DFT results

Compound	Space group	Case	Functional	Remark	Result
rhombohedral CaTlInPbBr₆	R3, #146	-	DFT (PBEsol)	-	elastic constant C44 7.57 GPa; max. Γ phonon freq. (computed cell) 179.9 cm⁻¹; E_mix (ref. CaIn₂PbBr₆ and CaTl₂PbBr₆, both R3) -0.281 meV atom⁻¹; νH 0.388; longitudinal sound speed in the polycrystalline material 2.403 km s⁻¹; transverse elastic wave velocity in the polycrystal 1.027 km s⁻¹
monoclinic SrGeN₂	P2₁/c, #14	-	hybrid DFT (HSE06)	-	computed Eg^dir 4.021 eV
KSrRhH6	F-43m	Ru substituting for Rh, 1 in 8	hybrid DFT (HSE06)	-	computed electronic gap between occupied and empty levels 1.940 eV; net magnetic moment of the simulation cell (spin only) 1 Bohr magnetons; largest on-site spin moment 0.947 Bohr magnetons
triclinic PdO₂F₂	P1̄, #2	neutral oxygen monovacancy (site 1 of 2), 30-atom supercell, referenced to the pure elements	SevenNet-l3i5 (machine-learned potential)	doubtful: it includes the strain energy of another functional's geometry	formation energy 0.29 eV
rhombohedral BaSr₂Cu	R3̄m, #166	(112̄0)-oriented surface, d_slab = 6.5 Å	r²SCAN+SOC	doubtful: it includes the strain energy of another functional's geometry	surface formation energy 0.47 J m⁻²
orthorhombic ScInN₂	Pmc2₁, #26	(010)-oriented surface, d_slab = 6.1 Å	HISS	-	computed Eg^dir 3.253 eV
IrIn2	Fm-3m	(110) surface, 4.5 Å film	DFT (PBEsol)	-	E_vac − EF 4.31 eV
trigonal Cd₇HgS₆Te₂	P3m1, #156	substitutional phosphorus impurity at the sulfur site (site 1 of 6), 1 in every 18 substituted	DFT (r2SCAN)	-	ΔE_sub 2.25 eV
orthorhombic Ba₂InGaO₅	Ima2, #46	substitutional cadmium impurity at the gallium site, 1 in every 4 substituted	optB86b-vdW	doubtful: the moment doesn't fit the electron count, so bands are partly filled on this k-mesh	net magnetic moment of the simulation cell (spin only) 0.756 Bohr magnetons; largest on-site spin moment 0.116 Bohr magnetons
rhombohedral MgHfO₃	R3̄, #148	neutral interstitial hafnium, 40-atom host supercell	DFT (r2SCAN)	-	largest displacement magnitude among host-lattice atoms 0.568 angstrom
rhombohedral IrCo₃Ni	R3m, #160	(112̄0)-oriented surface, d_slab = 7.7 Å	BEEF-vdW	-	total magnetic moment per atom 1.23 Bohr magnetons per atom
ScNbAs	P4/nmm	Mo substituting for Nb, 1 in 8	DFT (PBEsol)	-	density of electronic states g(E) within roughly 0.4 eV on either side of the Fermi level 0.613 states/eV per atom
tetragonal Pt₃PdNi₄	P4mm, #99	(110)-oriented surface, d_slab = 9.5 Å	hybrid DFT (HSE06)	doubtful: the cells may be in different spin or electronic states, so their differences needn't come from the stated change	total magnetic moment per atom 0.71 Bohr magnetons per atom
β-Al₂TiO₅	Cmcm, #63	-	DFT (r2SCAN)	-	computed widest band gap in the vicinity of the Fermi level 3.467 eV; computed electronic gap between occupied and empty levels 3.467 eV
Nb6Mo5Pt	Immm	(001) surface, 13.5 Å film	hybrid DFT (HSE06)	-	E_vac − EF 4.62 eV
CuCdAlS3	Cm	(010) surface, 3.8 Å film	BEEF-vdW	doubtful: it includes the strain energy of another functional's geometry	surface formation energy 0.39 J m⁻²